crystal; case; functional; remark; thermodynamic energy threshold E_thr at 0 K [eV]
gas-phase dissociative ionization e⁻ + 1-C4H8 → allyl⁺ + CH3 + 2 e⁻; parent molecule: 1-butene, allyl: allyl radical; ωB97M-V//ωB97X-D3(BJ); -; 11.19
dissociation of an isolated COBr molecule into CO and Br⁻ upon capture of a free electron; -; PBE0-D3(BJ)//ωB97X-D3(BJ); not checked against measurements; -3.05
gas-phase dissociative electron attachment e⁻ + AsMe2 → AsMe + CH3⁻; -; ωB97M-V//ωB97X-D3(BJ); not checked against measurements; 2.51
gas-phase ion-pair formation e⁻ + Ru(C6H6)(cod) → Ru(cod)⁻ + C6H6⁺ + e⁻; cod: 1,5-cyclooctadiene; PBE0-D3(BJ)//ωB97X-D3(BJ); not checked against measurements; 11.31
gas-phase dissociative ionization e⁻ + GaMeCl → GaCl⁺ + CH3 + 2 e⁻; -; CCSD(T)//ωB97X-D3(BJ); not checked against measurements; 10.74
dissociation of an isolated NbO2Br molecule into NbO2 and Br⁻ upon capture of a free electron; -; CCSD(T)//ωB97X-D3(BJ); "not checked against measurements; some of this molecule's thresholds have a large triples correction"; 0.78
gas-phase dissociative ionization e⁻ + Si(NMe2)2(OH) → Si(NMe2)2 + OH⁺ + 2 e⁻; -; ωB97M-V//ωB97X-D3(BJ); not checked against measurements; 16.30
gas-phase dissociative electron attachment e⁻ + AlMe(NH2)2 → AlMe(NH2)⁻ + NH2; -; r²SCAN-D4//ωB97X-D3(BJ); not checked against measurements; 3.58